Computed values

Crystal  System  Functional  Remark  Result
a-In-Zn-O (cation ratio In:Zn = 1:1)  O atom (bonded to 1 In and 3 Zn at 1.93 to 2.12 Å), defect-free, quenched sample 3  LAK on r2SCAN geometries  such values missed their lab check; a learned potential made the glass  oxygen-17 quadrupolar coupling C_Q 2.70 MHz
isolated neutral Cu–As diatomic system  lowest electronic state found, relative to the separate atoms  scalar-relativistic ωB97M-V  not checked against measurements  interatomic potential at 0.6 Å 834.9 eV; interatomic potential at 0.7 Å 482.3 eV; interatomic potential at 0.8 Å 286.7 eV; interatomic potential at 0.9 Å 167.5 eV; interatomic potential at 1 Å 98.87 eV; interatomic potential at 1.1 Å 59.77 eV
gas-phase oxidative addition Rh(C2H4)Cp + NH3 → RhH(C2H4)(NH2)Cp  -  PW6B95-D3(BJ)//ωB97X-D3(BJ)  the same calculation in ωB97M-V missed its lab check on transition metals' reaction enthalpies  heat of reaction ΔH at 298 K 1.6 kJ mol⁻¹
gaseous RuF(CO)3  name: tricarbonylfluororuthenium  binary-encounter-Bethe (BEB) theory on Hartree-Fock orbitals with an ωB97M-V threshold  not checked against measurements; Hartree-Fock's electronic state may differ from DFT's  total ionization cross section at an incident electron energy of 10 eV 0.0397 Å²; total ionization cross section at an incident electron energy of 12 eV 0.232 Å²; total ionization cross section at an incident electron energy of 15 eV 0.951 Å²; total ionization cross section at an incident electron energy of 20 eV 2.74 Å²; total ionization cross section at an incident electron energy of 30 eV 6.80 Å²; total ionization cross section at an incident electron energy of 50 eV 10.9 Å²
Ir_4 on Si(111):CH3, one CH3 per outermost Si atom  lowest heaped or upright form  r2SCAN+rVV10  -  shortest Ir-Ir internuclear distance in the cluster 2.29 Å; nearest-neighbour distance to surface H 1.87 Å; total Bader charge of the cluster -0.08 e; cluster-projected net spin moment, Hirshfeld scheme 2.0 μ_B; E_adh (vs. isolated cluster at its as-adsorbed geometry, positive if bound) 1.16 eV
isolated neutral Sc–La diatomic system  lowest electronic state found, relative to the separate atoms  scalar-relativistic Hartree-Fock  not checked against measurements  interatomic potential at 1.3 Å 57.74 eV; interatomic potential at 1.4 Å 40.64 eV; interatomic potential at 1.5 Å 28.80 eV; interatomic potential at 1.6 Å 20.42 eV; interatomic potential at 1.8 Å 10.28 eV; interatomic potential at 2 Å 5.259 eV
perovskite-phase SrTiO3 with 1 gallium and 1 niobium co-substituted for titanium in every 4 formula units  lowest arrangement found, stress-free, space group P4, pseudocubic axes a ≤ b ≤ c  PBEsol on r2SCAN+rVV10 geometries  not checked against measurements  site-averaged aa component of the Sr Born effective charge tensor 2.53 e; bb component of the Born effective charge tensor averaged over Sr sites 2.53 e; average Born effective charge of Sr along the c axis 2.64 e; site-averaged aa component of the Nb Born effective charge tensor 8.27 e; bb component of the Born effective charge tensor averaged over Nb sites 8.27 e; average Born effective charge of Nb along the c axis 6.50 e
amorphous Al2O3/amorphous InGaZnO4 heterostructure  O atom (bonded to 1 H at 0.98 Å, 1 Ga at 1.88 Å and 1 Zn at 2.02 Å; bonded to the added H; 2.2 Å into the amorphous InGaZnO4 from the interface) at Si on Ga's site with added H (charge +2; 2.2 Å into the amorphous InGaZnO4 from the interface) in a stack  HSE06 ΔSCF  atoms' shifts narrowly missed their lab check; one small model of the interface; includes a wider rearrangement of the stack  O 1s core-level shift (CLS) referenced to the same atom in the defect-free cell 1.86 eV